Calculated properties

gas-phase dissociative electron attachment e⁻ + WCl5(SMe) → WCl4(SMe)⁻ + Cl by PBE0-D3(BJ)//ωB97X-D3(BJ) (remark: not checked against measurements) → thermochemical threshold energy at 0 K -1.08 eV
tetragonal (P42/nmc) Hf0.5Zr0.5O2 doped with La on 6.25% of the cation sites, with compensating vacancies on 1.56% and uncompensated vacancies on 3.12% of the O sites, stress-free, one quasi-random Hf15Zr15La2O61 cell by r2SCAN+rVV10 (remark: this method missed its lab check; the tetragonal cell is distorted, and is tetragonal only on average) → mean static permittivity (at fixed strain) 33.9, lowest principal static permittivity (at fixed strain) 23.1, middle principal static permittivity (at fixed strain) 35.9, highest principal static permittivity (at fixed strain) 42.8